Simulation summary

Crystal  Case  Method  Remark  Result
TaN(100) (cubic, clean, distorted)  W atom (bonded to 6 F, and to N and Ta of the surface) of intact adsorbed WF6, surface coverage 0.65 nm⁻²  PBEsol ΔSCF on r2SCAN+rVV10 geometries  its lab check passed, but had no case like this; the thin slab distorts; the surface is metastable, as it has a lower form; a lower magnetic state wasn't used; the slab is probably too thin, so it may be 0.4 eV off; its calibration, in a metal, may not carry over; a bond of the surface opens; less sure for a transition metal in a compound  E_B(W 4f7/2) (E_F = 0, calibrated to one experimental line) 33.36 eV
W(110), with half a layer of O in threefold hollows (2×1)  surface W atom (bonded to 2 O and 10 W, and to N of the adsorbate; 1.1 Å below the adsorbate-free surface's top heavy atom) beside the adsorbed product of the step SiMe3(NMe2) → SiMe3* + NMe2*, coverage 0.88 per nm²  r2SCAN ΔSCF on r2SCAN+rVV10 geometries  its lab check passed, but had no case like this; the product may have lower forms  E_B(W 4f7/2) (E_F = 0, calibrated to one experimental line) 31.80 eV; E_B(W 4f7/2) − E_B(substrate W 4f7/2) 0.41 eV; ΔBE_initial(W 4f7/2) vs. substrate peak 0.48 eV; W 4f7/2 XPS shift due to final-state effects, measured from the substrate's own peak -0.07 eV
pristine Rh(111)  W atom (in Cl2OW; bonded to O and 2 Cl, and to 2 Rh of the surface) of reacted WOCl4 (split into Cl2OW (on Rh) and 2 × Cl (on Rh)), surface coverage 1.01 nm⁻²  r2SCAN ΔSCF on r2SCAN+rVV10 geometries  its lab check passed, but had no case like this; its calibration, in a metal, may not carry over; other products may be lower; less sure for a transition metal in a compound  E_B(W 4f7/2) (E_F = 0, calibrated to one experimental line) 32.87 eV
clean, dimerized Si₀.₅Ge₀.₅(100) with p(2x2) dimer buckling  W atom (in F5W; bonded to 5 F, and to 2 Ge of the surface) of reacted WF6 (split into F5W (on Ge and Si) and F (on Si)), surface coverage 0.82 nm⁻²  PBEsol ΔSCF on r2SCAN+rVV10 geometries  its lab check passed, but had no case like this; one random arrangement of the alloy; its calibration, in a metal, may not carry over; other products may be lower; less sure, as electrons probably drifted into a level that the hole pulls down; less sure for a transition metal in a compound  W 4f7/2 BE (vs. E_vac of the adsorbate-free surface, one-point calibration to experiment) 39.29 eV